formula; symmetry; system; method; remark; result
wurtzite indium mononitride; P63mc; Si replacing In; HSE06 + a hydrogenic model with r2SCAN's band mass; "an unsure finite-size correction; this method missed its lab check"; "transition level above valence band (+1/0) 0.68 eV; transition level below conduction band (+1/0) 0.00 eV"
bare (111) face of copper; -; "tetrakis(dimethylamido)hafnium adsorbed on a full inhibitor layer of ethanethiol (bound by EtSH → C2H5S* + ½ H2; 6.1 per nm²), 1.48 nm² cell"; r2SCAN+rVV10; not checked against measurements; molecular adsorption energy (negative if bound) -0.51 eV
gaseous CaMe2; -; -; PBE0-D3(BJ); -; "Ca-C distance (centre to ligand) 2.380 Å; intrinsic atomic orbital charge on the central Ca 1.64 e; Bader charge on the central Ca 1.51 e"
bare (0001) face of ruthenium; -; "reaction HfCp(NMe2)3 → C11H22HfN3* + H* (by C-H scission; HfCp(NMe2)3 = (cyclopentadienyl)tris(dimethylamido)hafnium) at a full inhibitor layer of ethanol (bound by EtOH → C2H5O* + ½ H2; 5.7 per nm²), less one molecule per cell,, 1.57 nm² cell"; optB88-vdW//r2SCAN+rVV10; "not checked against measurements; an unconfirmed saddle; the inhibitors move aside, over an unknown barrier"; "transition-state energy (relative to the separated reactants) 0.34 eV; activation barrier (from the adsorbed state) 1.20 eV; shift of the transition-state energy by the inhibitor (inhibited less uninhibited surface, each at its best site) 2.51 eV"
polar Pca2₁ phase of HfO2 with 6.25 cat.% Y and 6.25 cat.% Nb; -; stress-free, one quasi-random Hf28Y2Nb2O64 cell, uniform polarization reversal with oxygen crossing the cation planes, through Pbcm; DFT (LDA); not checked against measurements; "switching barrier 155.3 meV per formula unit; energy of the reversed state relative to the start, with the dopants left in place 0.9 meV per formula unit; spontaneous polarization (half the charge switched along c) 67.1 μC/cm²"
4H-SiC (P63mc) with Sb on 6.25% of the C sites (3.0×10²¹ cm⁻³); -; periodic array of neutral dopants, site beside 4 Si (hexagonal), at the undoped r2SCAN lattice, site symmetry 3m, no spin-orbit coupling; DFT (r2SCAN); "not checked against measurements; another form is close in energy, and other methods may prefer it; the valence band edge is ill-defined"; "theoretical mean energy of the lowest majority-spin impurity band in the gap (above the valence band edge) 0.15 eV; theoretical bottom of the lowest majority-spin impurity band in the gap (above the valence band edge) -0.26 eV; theoretical top of the lowest majority-spin impurity band in the gap (above the valence band edge) 0.88 eV; filling of the lowest majority-spin impurity band in the gap 100 %; share on Sb of the lowest majority-spin impurity band in the gap 34 %; share on Sb's neighbors of the lowest majority-spin impurity band in the gap 16 %"
anatase titanium(IV) oxide; -; Al replacing Ti, charge 0, spin 1/2, about Cs symmetry, nucleus: Al with 6 O at 1.85 to 1.94 Å, part of the defect, 1.94 Å from the atom with the most spin; hybrid DFT (HSE06); a lower, rearranged state exists; "quadrupole coupling eQVzz/h of ²⁷Al 1.35 MHz; field-gradient asymmetry η 0.74; net spin on the atom (in its Voronoi cell) -0.006 electrons; net s spin on the atom (in its PAW sphere) -0.002 electrons; net p spin on the atom (in its PAW sphere) -0.004 electrons; net d spin on the atom (in its PAW sphere) -0.002 electrons"
InGaZnO4 (amorphous, quench rate = 3 K/ps); -; "In atom (bonded to 5 O; 3.74 Å from the defect) at an O vacancy holding one H (charge +1; as H on metal; the missing O was bonded to 1 Ga and 3 Zn; nearest metals Ga at 1.8 Å, Zn at 1.9 Å, Zn at 2.9 Å, Zn at 3.1 Å and Ga at 3.3 Å)"; DFT (r2SCAN); "such values missed their lab check, which had only other elements; a learned potential made the glass; includes a lasting rearrangement of the glass"; "quadrupole coupling C_Q of ¹¹⁵In 232 MHz; field-gradient asymmetry η 0.77"